{"formula": "Al7P4SbAs2", "sg": "P1", "xc": "r²SCAN", "remark": "doubtful", "mean electron effective mass [electron masses]": 0.32}
{"formula": "GaAl2Ag3Se6", "sg": "C2", "xc": "rSCAN", "mean electron effective mass [electron masses]": 0.13}
{"formula": "SrPb2F6", "sg": "Immm", "xc": "N12", "mean electron effective mass [electron masses]": 0.81}
{"formula": "HfTiIr2Zn2Ga2", "sg": "P-4m2", "xc": "HSE", "remark": "doubtful: the gap is so narrow that the bands may be inverted", "mean electron effective mass [electron masses]": 0.44}
{"formula": "AgKO2", "sg": "C2/m", "xc": "WC", "mean electron effective mass [electron masses]": 0.83}
{"formula": "Al4GaP2As3", "sg": "R3m", "xc": "HSE", "mean electron effective mass [electron masses]": 0.33}
{"formula": "Sn2ZrC3", "sg": "Imm2", "xc": "r²SCAN", "mean electron effective mass [electron masses]": 0.33}
{"formula": "NbZnLaCaO6", "sg": "P1", "xc": "r²SCAN", "remark": "doubtful", "mean electron effective mass [electron masses]": 1.65}
{"formula": "Zn3CoTe4", "sg": "P-42m", "xc": "HISS", "remark": "doubtful", "mean electron effective mass [electron masses]": 1.66}
{"formula": "LaInS2", "sg": "R-3m", "xc": "TASK", "mean electron effective mass [electron masses]": 2.20}
{"formula": "GaNbO4 (gallium niobate)", "sg": "I-4m2", "xc": "r²SCAN", "remark": "doubtful", "mean electron effective mass [electron masses]": 0.57}
{"formula": "Li3NaCl4", "sg": "Imm2", "xc": "GGA-PBEsol", "mean electron effective mass [electron masses]": 0.49}
{"formula": "Zn4MgSe5", "sg": "I-4", "xc": "r²SCAN", "mean electron effective mass [electron masses]": 0.15}
{"formula": "CdBaO2", "sg": "P3_121", "xc": "DFT-LDA", "mean electron effective mass [electron masses]": 0.40}
{"formula": "La2SrTe2F4", "sg": "I4/mmm", "xc": "optPBE-vdW", "mean electron effective mass [electron masses]": 0.55}
{"formula": "TiSn2SiO6", "sg": "R3", "xc": "HSE", "mean electron effective mass [electron masses]": 1.17}
{"formula": "MoAuLiO4", "sg": "I-4", "xc": "DFT-LDA", "remark": "doubtful: it relaxed to a cell whose proportions differ from the given one's by over 8%", "mean electron effective mass [electron masses]": 0.76}
{"formula": "Zn4MgSSe4", "sg": "R3m", "xc": "HLE16", "mean electron effective mass [electron masses]": 0.23}
{"formula": "HgPb2ZnS4", "sg": "P-42m", "xc": "DFT-LDA", "mean electron effective mass [electron masses]": 0.31}
{"formula": "FrFeF6", "sg": "R-3m", "xc": "r2SCAN+rVV10", "remark": "doubtful", "mean electron effective mass [electron masses]": 5.35}
{"formula": "MgCaSeS", "sg": "Amm2", "xc": "r²SCAN", "remark": "doubtful", "mean electron effective mass [electron masses]": 0.57}
{"formula": "Mg2Sn4Te2SSe3", "sg": "Cm", "xc": "AK13", "remark": "doubtful", "mean electron effective mass [electron masses]": 0.32}
{"formula": "AlIn4CuSe8", "sg": "P-42m", "xc": "r2SCAN+D3(BJ)-ATM", "mean electron effective mass [electron masses]": 0.14}
{"formula": "CsIrS2", "sg": "R-3m", "xc": "SOGGA", "mean electron effective mass [electron masses]": 0.35}